At the r2SCAN shifted to the HSE06 gap level, NaMgRhF6 (P-31c) shows a direct absorption onset at α = 1 μm⁻¹ of 4.79 eV, a calculated absorption onset energy minus bandgap of 0.06 eV, a direct absorption onset at α = 10 μm⁻¹ of 7.75 eV, a 589 nm absorption coefficient due to k-conserving transitions of 0.00 per μm and an ideal solar cell efficiency for a 0.5 μm thick absorber with direct absorption only of 0.0 %.
According to r2SCAN shifted to the HSE06 gap, NaLiCuF4 (Imma) has a direct absorption onset at α = 1 μm⁻¹ of 5.36 eV, a calculated absorption onset energy minus bandgap of 1.17 eV, a direct absorption onset at α = 10 μm⁻¹ of 5.41 eV, a 589 nm absorption coefficient due to k-conserving transitions of 0.00 per μm and an ideal solar cell efficiency for a 0.5 μm thick absorber with direct absorption only of 0.0 %.
At the r2SCAN shifted to the HSE06 gap level, Ca3Lu4O9 (R3) shows a direct absorption onset at α = 1 μm⁻¹ of 5.49 eV, a calculated absorption onset energy minus bandgap of 0.11 eV, a direct absorption onset at α = 10 μm⁻¹ of 6.26 eV, a 589 nm absorption coefficient due to k-conserving transitions of 0.00 per μm and an ideal solar cell efficiency for a 0.5 μm thick absorber with direct absorption only of 0.0 %.
According to r2SCAN+U shifted to the HSE06 gap, Na5MnO4 (Pmn2_1) has a direct absorption onset at α = 1 μm⁻¹ of 3.05 eV, a calculated absorption onset energy minus bandgap of 0.01 eV, a direct absorption onset at α = 10 μm⁻¹ of 3.12 eV, a 589 nm absorption coefficient due to k-conserving transitions of 0.00 per μm and an ideal solar cell efficiency for a 0.5 μm thick absorber with direct absorption only of 3.9 %.